Within scalar-relativistic Hartree-Fock, an isolated pair of neutral Kr and Ru atoms (lowest electronic state found, relative to the separate atoms) (remark: not checked against measurements) is found to have an interaction energy (2.4 Å apart) of 1.347 eV, an interaction energy (2.6 Å apart) of 0.788 eV, an interaction energy (2.8 Å apart) of 0.492 eV, an interaction energy (3 Å apart) of 0.321 eV and an interaction energy (3.25 Å apart) of 0.194 eV. cubic ruthenium aluminide (RuAl) (Pm-3m, #221) ([001] shear on (110) at fixed hydrostatic p = 8 GPa, other σ<sub>ij</sub> relaxed, σ and ε taken with respect to the unsheared state at p) was studied in GGA-PBEsol (remark: not checked against measurements; in r2SCAN an instability sets in before the peak), where its ideal shear strength (first peak of the true stress) equals 21.1 GPa and its engineering shear strain at the peak stress equals 24.5 %. monoclinic (P21/c) ZrO2 with Al on 12.5% of the cation sites and Ta on 12.5% of the cation sites (stress-free, one quasi-random Zr24Al4Ta4O64 cell) was studied in r2SCAN+rVV10 (remark: not checked against measurements), where its Hill bulk modulus equals 203 GPa and its Hill shear modulus equals 86 GPa. The band of the bend of OH bonded to Hf (3 modes per cell) at the reacting site before the step O-H* + HfI4 → O-HfI3* + HI on hydroxylated (-111) face of monoclinic-phase HfO<sub>2</sub> with singly coordinated OH at 2.3 nm⁻² and bridging OH at 2.3 nm⁻² (cell area 1.3 nm²) was studied in GGA-PBEsol (remark: not checked against measurements), where its infrared intensity (per cell, field normal to the surface) equals 61 km/mol. Within HSE, nitrogen on the arsenic site (NAs) in zinc-blende indium arsenide is found to have a distance from the N atom to its nearest neighbour, In (charge 0) of 2.27 Å and a displacement of the N atom from the lattice site (charge 0) of 0.00 Å. P at the Mo(110)/β-Si<sub>3</sub>N<sub>4</sub>(0001) coincidence interface (1 solute per 1.05 nm², 15:2 surface unit cell match, twist angle 19.5°, Si<sub>3</sub>N<sub>4</sub> strain 3.6% and 1.5%) was studied in GGA-PBEsol (remark: the same calculation in r2SCAN missed its lab check; an idealized interface, with no sites tried inside the Si3N4; the fracture surfaces are metastable; includes a transfer of charge that parted faces wouldn't have), where its Rice-Wang change in the work of separation per solute atom (negative if embrittling) (solute on the Si3N4 fracture surface) equals 0.51 eV. Within DD-PBE0 on HSE06 geometries, the arsenic–arsenic complex (AsSi–AsSi) in α-quartz silica (+1 charge state, S = 1/2, symmetry close to C1) (remark: this charge is never the stable one) is found to have a net spin on all the As atoms of 0.39 electrons, a net spin on all the O atoms of 0.60 electrons and a net spin on all the Si atoms of 0.01 electrons. the gas-phase ligand exchange SiH3N(CH3)2 + Zn(C2H5)2 → SiH3CH2CH3 + Zn(N(CH3)2)(C2H5) was studied in CCSD(T)//ωB97X-D3(BJ) (remark: not checked against measurements), where its reaction enthalpy at 298 K equals 10.1 kJ/mol. Within HSE06 on r2SCAN geometries, a Zn atom (bonded to 4 O at 1.96 to 2.06 Å) in amorphous In-Zn-O with In:Zn = 1:1 (melt-quench model no. 3, without defects) (remark: such values missed their lab check; a learned potential made the glass) is found to have a quadrupole coupling C_Q of ⁶⁷Zn of 18.2 MHz. Within DFT-LDA, polar orthorhombic (Pca21) HfO2 with Sn on 12.5% of the cation sites (stress-free, one quasi-random Hf28Sn4O64 cell, uniform polarization reversal through the tetragonal structure) (remark: the same calculation in r2SCAN+rVV10 missed its lab check; the tetragonal structure is no minimum here, so the path may pass by others; real films switch at far lower fields) is found to have an intrinsic coercive field from the path's steepest slope (forward) of 15.8 MV/cm and an intrinsic coercive field from the path's steepest slope (backward) of 16.4 MV/cm. Within ωB97M-V//ωB97X-D3(BJ), gaseous SnOF (name: fluorooxotin) is found to have a O 2p share of the extra electron's orbital in the relaxed anion of 76 %, a Sn 5s share of the extra electron's orbital in the relaxed anion of 9 %, a Sn 5p share of the extra electron's orbital in the relaxed anion of 7 %, a share of the extra electron's orbital in the relaxed anion that lies outside the free atoms' occupied shells of 4 % and a root-mean-square radius of the extra electron's orbital in the relaxed anion of 1.6 Å. Within ωB97X-D3(BJ), gaseous Cu(O2CH)⁺ (doublet, cation of: (formato)copper) is found to have a Hirshfeld charge on the Cu atom of 0.96 e, a Hirshfeld charge on the formato ligand of 0.04 e, a Hirshfeld spin population on the Cu atom of 0.47 and a Hirshfeld spin population on the formato ligand of 0.53. Within r²SCAN, Zn diffusion within the Σ5 symmetric tilt grain boundary with (210) boundary plane and [001] tilt axis in fcc Cu (remark: this method missed its lab check) is found to have a segregation energy from its most stable site in bulk Cu (negative if bound) of -0.16 eV. The Ga vacancy at the Ga core of the 30° Shockley partial in GaAs (F-43m) (Burgers vector 1/6⟨112⟩, line along ⟨110⟩, glide plane (111), core structure: glide set, with its core atoms paired along the line, one defect per 16.0 Å of line) was studied in dielectric-dependent r2SCAN hybrid on r2SCAN geometries (remark: the same calculation in r2SCAN missed its lab check in Si; includes the potential of a charged line, which depends on the cell), where its binding energy to the dislocation (positive if they attract, Fermi level at mid-gap, charge -1 at the core and -2 in the bulk) equals 1.69 eV. An O atom (bonded to 4 In at 2.06 to 2.60 Å) in In<sub>2</sub>O<sub>3</sub> in the amorphous state (melt-quench model no. 4, without defects) was studied in r²SCAN (remark: such values missed their lab check; a learned potential made the glass), where its quadrupole coupling C_Q of ¹⁷O equals -1.83 MHz and its field-gradient asymmetry η equals 0.14. Within B2GP-PLYP-D3(BJ)//ωB97X-D3(BJ), the gas-phase ion-pair formation e⁻ + Sn(OMe)3 → Sn(OMe)2⁻ + OCH3⁺ (rearranged) + e⁻ (remark: not checked against measurements) is found to have a thermochemical threshold energy at 0 K of 7.71 eV.